Calculated properties

LC-ωPBE-D3(BJ)/SMD//B3LYP-D4 run on H3PO4-assisted hydrolysis of the Si–N bond in the SiCN cluster model SiF3-N(CH3)2 in aqueous solution, 3 extra explicit H2O, [etchant] = 1 M, associative pathway (remark: this method missed its lab check) finished: Gibbs energy of the third intermediate relative to the separated reactants (adduct, 25 °C) = -56.3 kJ/mol, Gibbs energy of the product complex relative to the separated reactants (25 °C) = -99.4 kJ/mol
ωB97M-V/SMD//B3LYP-D4 run on aqueous reaction of HF2⁻ and NH4⁺ with SiF3-NHSiH3 (a model cluster for Si3N4) that breaks the Si–N bond, 3 additional explicit water molecules, 1 M preassociated etchant, associative pathway (remark: this method missed its lab check) finished: Gibbs energy of the third intermediate relative to the separated reactants (adduct, 25 °C) = -55.2 kJ/mol, Gibbs energy of the fourth transition state relative to the separated reactants (2 H transfers, 25 °C) = -39.0 kJ/mol
ωB97M-V/SMD//B3LYP-D4 run on aqueous-phase reaction of HF2⁻ with Si(SiH3)(OH)2-SiH3 (Si cluster model) that breaks the Si-Si bond, 4 extra explicit H2O, [etchant] = 1 M, associative pathway (remark: this method missed its lab check) finished: Gibbs energy of the third intermediate relative to the separated reactants (with the bond broken and a new group on the center, 25 °C) = 30.8 kJ/mol, Gibbs energy of the product complex relative to the separated reactants (25 °C) = -105.2 kJ/mol
DLPNO-CCSD(T)/CBS//B3LYP-D4 plus ωB97M-V/SMD solvation run on the aqueous cleavage of the Si-O bond of Si(OH)3-OSi(OH)3 (a cluster model of SiO2) by HF, 1 further explicit water, etchant at 1 mol/L, associative path (remark: this method missed its lab check) finished: Gibbs energy of the third intermediate relative to the separated reactants (adduct, 25 °C) = 39.2 kJ/mol, Gibbs energy of the product complex relative to the separated reactants (25 °C) = 7.6 kJ/mol